Calculated properties

We ran HSE06-D3(BJ)//r2SCAN+rVV10 with a CCSD(T) cluster correction on the etch step (*O)2SiF2 + HF(g) → (*O)SiF3 + *OH (HF breaking the Si-O back bond, with a neighbouring group of the surface as the proton's relay; once the site has reacted with 1 HF) on α-quartz SiO2(10-10) with 7.6 vicinal silanols per nm² (1.31 nm² cell) (remark: r2SCAN+rVV10 missed its lab check on barriers) and found that its E_act (adsorbed reactants → TS) is 1.46 eV, its ΔE‡ measured from the separated reactants is 0.77 eV and its ΔE‡_rev is 1.14 eV.